We ran r2SCAN+rVV10 on Cu2SiTe4 in I-42m and found that its permittivity at 633 nm (ε1) is 2.2 and its permittivity at 633 nm (ε2) is 2.4. When La2CuAu in Amm2 is calculated with r2SCAN, the permittivity at 633 nm (ε1) is -9.6 and the permittivity at 633 nm (ε2) is 12. We ran r2SCAN on PdPt₉Zn₂ in P4/mmm and found that its permittivity at 633 nm (ε1) is -19 and its permittivity at 633 nm (ε2) is 23. When GdMgAg₂ in Fm3̄m is calculated with r2SCAN, the permittivity at 633 nm (ε1) is -7.4 and the permittivity at 633 nm (ε2) is 9.6.